Simulation summary

r²SCAN+rVV10 predicts that the band of the Si-N stretch of NH bonded to Hf and Si (one mode per cell) at the reacting site after the step N-H* + Hf(NEtMe)4 → N-Hf(NEtMe)3* + HNEtMe on α-cristobalite SiO2(101) at a coverage of 4.9 NH2 nm⁻² (supercell cross-section 1.6 nm²) (remark: one of several forms of this termination; the product may have lower forms) has a mean length of the stretching bonds of 1.690 Å, a Cartesian force constant between the bond's two atoms (along the bond) of 22.1 eV/Å² and a share of the named motion in the band of 59 %.